First-principles data

## gas-phase ligand exchange Sc(Me-amd)Cp2 + BH3 → ScHCp2 + BH2N(C(CH3)(NCH3))(CH3), Me-amd: N,N'-dimethylacetamidinate
transition-state theory with Eckart tunneling on PBE0-D3(BJ)//ωB97X-D3(BJ) results
remark: not checked against measurements; the pair may be trapped as a complex
log10(k∞/cm³ molecule⁻¹ s⁻¹) at 100 °C: -21.5
log10(k∞/cm³ molecule⁻¹ s⁻¹) at 200 °C: -20.1
log10(k∞/cm³ molecule⁻¹ s⁻¹) at 300 °C: -19.1
log10(k∞/cm³ molecule⁻¹ s⁻¹) at 400 °C: -18.4

## MoO(CH2CHCH2)* → Mo(CH2CHCH2)* + O* on Mo(111)
r2SCAN+rVV10//rev-vdW-DF2 results
remark: the same calculation in rev-vdW-DF2 missed its lab check
activation barrier relative to the adsorbed reactant: 0.83 eV

## chlorinated α-Al2O3(0001) surface: 5.1 terminal Cl per nm², 5.1 bridging OH per nm², reaction O-H* + InMe3 → O-InMe2* + CH4 (first ligand exchange), 1.37 nm² supercell
r2SCAN+rVV10 results
new In-O bond length in the product: 2.54 angstrom

## amorphous In-Ga-Zn oxide (In:Ga:Zn = 2:1:3), O atom (neighbours Ga at 1.84 Å (which has 4 O), Zn at 2.01 Å (3 O), Zn at 2.07 Å (4 O), In at 2.23 Å (6 O); 2.29 Å from the defect) at an O vacancy (charge +2; the missing O was bonded to 1 Ga and 2 Zn; nearest metals Zn at 2.0 Å, Ga at 2.4 Å, Zn at 2.7 Å, Zn at 2.8 Å and Ga at 3.3 Å)
r2SCAN with a full core hole results
remark: such values missed their lab check; a learned potential made the glass; includes a lasting rearrangement of the glass
chemical shift of the O K absorption edge onset vs. the same atom with the defect absent: 0.50 eV
shift of the intensity-weighted mean energy of the O K-edge absorption vs. the same atom with the defect absent: -0.13 eV